{"compound": "tetragonal Ni₂AlSi₃", "space_group": "P4̄m2, #115", "method": "r²SCAN", "theoretical density [g cm⁻³]": 4.78, "decomposition energy (negative if stable) [meV per atom]": -20, "cohesion energy [eV/atom]": 4.96, "DOS at the Fermi level [per eV per atom]": 0.17}
{"compound": "Cs2MnF8", "space_group": "Pnma", "method": "r2SCAN+rVV10", "remark": "the magnetic order is undecided", "largest atom-resolved magnetic moment [μ_B]": 1.32, "saturation magnetisation μ_0M_s [T]": 0.06, "lowest energy among non-FM spin configurations, referenced to FM [meV per magnetic atom]": 0.0}
{"compound": "trigonal CaZn₂Sb₂(101̄3)", "space_group": "P3̄m1, #164", "method": "r²SCAN", "surface energy per unit area [J m-2]": 0.48}
{"compound": "Nowotny–Juza lithium zinc arsenide(331)", "method": "r²SCAN", "surface energy per unit area [J m-2]": 0.59}
{"compound": "BaLaSn", "space_group": "I4/mmm", "system": "(001) surface", "method": "r²SCAN", "remark": "on (001), C next to Ba, H to Ba and Sn", "kinetic barrier to dissociation of surface-bound CH₄ with the r2SCAN meta-GGA [eV]": 1.57, "energy barrier for dissociating gaseous CH₄ on the surface (r²SCAN) [eV]": 1.463, "energy of the CH₄ dissociation transition state with the r2SCAN functional [eV]": 1.46}
{"compound": "hexagonal silicon pyrophosphate", "space_group": "P6₃/m, #176", "system": "Mnᵢ center", "method": "r2SCAN, against HSE06's band edges", "donor ionization energy ΔE_D from the conduction band edge [eV]": 2.91, "acceptor energy level E_A measured from the top of the valence band [eV]": 5.28, "deepest defect level measured from the nearest band edge [eV]": 3.05}
{"compound": "TiV3O9", "space_group": "Cc", "method": "r2SCAN+U", "bulk modulus B_0 [GPa]": 41}
{"compound": "monoclinic Na₂TiF₅", "space_group": "P2₁/c, #14", "method": "r²SCAN", "theoretical density [g cm⁻³]": 3.02, "decomposition energy (negative if stable) [meV per atom]": 6, "cohesion energy [eV/atom]": 4.75}
{"compound": "trigonal Nb₂₀Si₁₂C", "space_group": "P3̄1m, #162", "system": "spin-paired calculation", "method": "r²SCAN", "atomic volume [Å³/atom]": 15.8}
{"compound": "orthorhombic ordered InAs₀.₇₅P₀.₂₅", "space_group": "Pmm2, #25", "system": "Coᵢ center", "method": "r2SCAN+rVV10", "excess volume of the cell with one added Co atom over the pristine cell [Å³]": 10.1, "change in total magnetic moment of the cell on adding one Co atom [μ_B]": 1.07}
{"compound": "orthorhombic MoPt₂(001)", "space_group": "Immm, #71", "method": "r²SCAN", "workfunction [eV]": 5.47}
{"compound": "cubic NaGe₂₆Te₂₇", "space_group": "Fm3̄m, #225", "method": "HSEsol", "formation energy [eV/atom]": -0.07}